Crystal, Space group, Case, Method, Remark, Result
Tl4InI5, Immm, "(010) surface, 6.9 Å film", r2SCAN+rVV10, -, VBM depth below vacuum 5.13 eV
tetragonal BaMg4GeSi2, P4/mmm, -, DFT (r2SCAN), -, density of electronic states g(E) within roughly 0.4 eV on either side of the Fermi level 0.141 states/eV per atom
monoclinic Sc2Pd2Ge3, P21/m, -, DFT (r2SCAN), -, cell length a 4.025 Å; cell parameter along the b axis 6.922 Å; c-axis lattice parameter 9.046 Å
hexagonal ZrNbAlC, P63mc, -, hybrid DFT (HSE06), -, density of electronic states g(E) within roughly 0.4 eV on either side of the Fermi level 0.267 states/eV per atom
Sc6SbAs3S2, P-1, "Y substituting for Sc (next to 3 As, 2 S and 1 Sb), 1 in 18", hybrid DFT (HSE06), -, energy of substitution -0.32 eV
tetragonal CdRh2O4, I41/amd, "Ir(Rh), 1 in 8", M06-2X, -, calculated max. energy gap near EF 5.545 eV; calculated HOMO-LUMO energy gap ΔEHL 5.545 eV
SrBiBS4, C2/m, "(110) surface, 11.2 Å film", TASK, -, VBM depth below vacuum 5.56 eV
Sc8Pt4Cu2ZnCd, P2/m, -, DFT (r2SCAN), -, density of electronic states g(E) within roughly 0.4 eV on either side of the Fermi level 0.582 states/eV per atom; ΔH_mix relative to Sc4Pt2CuZn (R-3m) and Sc4Pt2CuCd (R-3m) 1.253 meV/atom
trigonal TiPtSe3Te, P3m1, "neutral Se(Te), 24-atom cell, from the pure elements", optB86b-vdW, doubtful: it includes the strain energy of another functional's geometry, defect formation enthalpy ΔHf -0.23 eV
triclinic LiCuHPS4, P1, -, SG4, -, average volume per atom 17.3 Å3/atom
monoclinic ZrTiGe4O12, C2, "neutral Li(i), 36-atom cell", hybrid DFT (HSE06), -, calculated max. energy gap near EF 3.340 eV; calculated HOMO-LUMO energy gap ΔEHL 1.750 eV; M_tot per cell 1 μ_B; maximum local spin moment 0.732 μ_B
orthorhombic K2TiF5, Immm, -, DFT (PBEsol), -, ΔHf -3.13 eV atom⁻¹
Ga4NP3, P3m1, "(11-20) surface, 3.7 Å film", hybrid DFT (HSE06), -, calculated bandgap energy 3.21 eV
MgZnMo2N4, P-3m1, "C substituting for N (next to 3 Mg and 3 Mo), 1 in 16", DFT (r2SCAN), -, energy of substitution 2.59 eV
rhombohedral Sr2Rh3Sn, R-3m, "Ba(Sr), 1 in 8", mBEEF, -, density of electronic states g(E) within roughly 0.4 eV on either side of the Fermi level 0.554 states/eV per atom
RhSbSe4, -, "As substituting for Se (next to 1 Rh and 2 Sb) in a sheet, 1 in 24", WC, doubtful, M_tot per cell 0.484 μ_B; maximum local spin moment 0.035 μ_B
tetragonal HfPd2In, P4/mmm, "(110)-oriented surface, 7.1 Å film", hybrid DFT (HSE06), -, vacuum work function 4.31 eV
monoclinic TaSn2S3Te3, Cm, -, MVS, -, density of electronic states g(E) within roughly 0.4 eV on either side of the Fermi level 0.328 states/eV per atom
orthorhombic GdPd2Si, Pnma, "(100)-oriented surface, 3.7 Å film", DFT (PBEsol), -, net spin moment 1.76 μB/atom
alpha-BiFeO3, -, "Pd(Fe), 1 in 6", vdW-DF-cx, -, M_tot per cell 4 μ_B; maximum local spin moment 3.619 μ_B
monoclinic Ga6S6TeSe2, C2/m, -, HSE06+D3(BJ), -, calculated bandgap energy 0.00 eV
trigonal Y3AsS2, P-3m1, "(11-20)-oriented surface, 9.8 Å film", r2SCAN+SOC, -, density of electronic states g(E) within roughly 0.2 eV on either side of the Fermi level 0.543 states/eV per atom
orthorhombic TaTiCo6, Cmmm, -, DFT (r2SCAN), doubtful, average volume per atom 12.0 Å3/atom
RhPt3, Pm-3m, "(111) surface, 9.0 Å film", WC, doubtful: it includes the strain energy of another functional's geometry, E_surf 1.97 J m-2
tetragonal Zr2Sn, I4/mcm, "neutral V(Sn), 24-atom cell", DFT-LDA, -, density of electronic states g(E) within roughly 0.4 eV on either side of the Fermi level 0.770 states/eV per atom
orthorhombic SnSi5C6, Pmm2, "neutral C(Sn), 72-atom cell", DD-PBE0, -, calculated max. energy gap near EF 1.983 eV; calculated HOMO-LUMO energy gap ΔEHL 1.983 eV
orthorhombic LiNd2O3H, Immm, -, DFT (PBEsol), -, maximum local spin moment 2.876 μ_B
monoclinic In2F3, C2/m, -, AM05, -, hole effective mass (harmonic mean over directions) 0.843 m_0; G_Hill 14.63 GPa; VRH Young's modulus 38.65 GPa; Poisson's ratio (Voigt–Reuss–Hill average) 0.321; polycrystalline longitudinal elastic wave velocity vl 3.322 km s⁻¹
tetragonal Ca2RuIr3Si4, P-4m2, "Y(Ca), 1 in 8", DFT (r2SCAN), -, density of electronic states g(E) within roughly 0.4 eV on either side of the Fermi level 0.434 states/eV per atom
tetragonal CaInN, P4/nmm, -, PET-OMat-S (machine-learned potential), without LO-TO splitting, top zone-centre optical mode 626 cm-1
orthorhombic CuMoO4, Cmcm, "(110)-oriented surface, 9.6 Å film", HISS, -, electron affinity (EA) 3.27 eV
monoclinic Zr2NiCu, P21/m, "(001)-oriented surface, 17.8 Å film", DFT (PBEsol), -, vacuum work function 3.18 eV